We ran r²SCAN with half a core hole on an O atom (neighbours In at 2.13 Å (which has 5 O), In at 2.14 Å (5 O), In at 2.29 Å (5 O), In at 2.29 Å (5 O); 2.79 Å from the defect) at an O vacancy (charge +2; the missing O was bonded to 3 In and 1 Zn; nearest metals In at 2.0 Å, Zn at 2.2 Å, In at 2.2 Å, In at 2.9 Å and Zn at 3.1 Å) in a-In–Ga–Zn–O with cation ratio In:Ga:Zn = 10:1:1 (broadened by 1 eV, energy scale aligned to the experimental peak of ZnO) (remark: not checked against measurements; a learned potential made the glass; includes a lasting rearrangement of the glass) and found that its σ<sub>peak</sub> (O K-edge absorption, 1st of 3 peaks) is 1.18 Mb, its O K-edge XANES peak height (absolute cross section, 2nd of 3 peaks) is 1.07 Mb and its O K-edge absorption cross section at the 3rd of 3 peaks is 0.54 Mb.